PBEsol+DMFT at 600 K, paramagnetic run on Mg2V3S5 [C2/m], double counting: following, bands: pbesol, kelvin: 600 finished: paramagnetic bandgap Eg calculated with DMFT = 1.6 eV, maximum persistent local magnetic moment along one axis in the paramagnetic state (DMFT) = 2.92 Bohr magnetons, largest equal-time local moment along one axis in DMFT = 3.05 Bohr magnetons
r2SCAN+DMFT at 600 K, paramagnetic run on MgV2(BO3)2 [Pnnm], double counting: following, bands: r2scan, kelvin: 600 finished: paramagnetic bandgap Eg calculated with DMFT = 4.0 eV, maximum persistent local magnetic moment along one axis in the paramagnetic state (DMFT) = 2.95 Bohr magnetons, largest equal-time local moment along one axis in DMFT = 3.01 Bohr magnetons
r2SCAN+DMFT at 600 K, paramagnetic run on LiMoSiO4 [Pnma], double counting: following, bands: r2scan, kelvin: 600 finished: paramagnetic bandgap Eg calculated with DMFT = 2.5 eV, maximum persistent local magnetic moment along one axis in the paramagnetic state (DMFT) = 2.80 Bohr magnetons, largest equal-time local moment along one axis in DMFT = 2.98 Bohr magnetons
PBEsol+DMFT at 600 K, paramagnetic run on CdCl2-type NiCl2, double counting: following, kelvin: 600 finished: paramagnetic bandgap Eg calculated with DMFT = 4.7 eV, maximum persistent local magnetic moment along one axis in the paramagnetic state (DMFT) = 1.90 Bohr magnetons, largest equal-time local moment along one axis in DMFT = 1.90 Bohr magnetons [lab value: NiCl2 (R-3m): band gap 4.7 eV]
PBEsol+DMFT at 600 K, paramagnetic run on Na3RuO4 [P2/c], double counting: following, bands: pbesol, kelvin: 600 finished: paramagnetic bandgap Eg calculated with DMFT = 1.1 eV, maximum persistent local magnetic moment along one axis in the paramagnetic state (DMFT) = 2.36 Bohr magnetons, largest equal-time local moment along one axis in DMFT = 2.67 Bohr magnetons
r2SCAN+DMFT at 600 K, paramagnetic run on Cr12O17 [C2], double counting: following, bands: r2scan, kelvin: 600 finished: paramagnetic bandgap Eg calculated with DMFT = 1.3 eV, maximum persistent local magnetic moment along one axis in the paramagnetic state (DMFT) = 3.07 Bohr magnetons, largest equal-time local moment along one axis in DMFT = 3.25 Bohr magnetons
PBEsol+DMFT at 600 K, paramagnetic run on Fe5O8 [Pmna], double counting: following, bands: pbesol, kelvin: 600 finished: paramagnetic bandgap Eg calculated with DMFT = 1.0 eV, maximum persistent local magnetic moment along one axis in the paramagnetic state (DMFT) = 4.68 Bohr magnetons, largest equal-time local moment along one axis in DMFT = 4.71 Bohr magnetons
r2SCAN+DMFT at 600 K, paramagnetic run on CaMn2F6 [Ccce], double counting: following, bands: r2scan, kelvin: 600 finished: paramagnetic bandgap Eg calculated with DMFT = 6.7 eV, maximum persistent local magnetic moment along one axis in the paramagnetic state (DMFT) = 4.93 Bohr magnetons, largest equal-time local moment along one axis in DMFT = 4.94 Bohr magnetons